Calculations on diamond cubic tin with r2SCAN (remark: doubtful) yield an electronic DOS in a window of about ±0.2 eV centered on the Fermi energy of 0.030 states/eV per atom.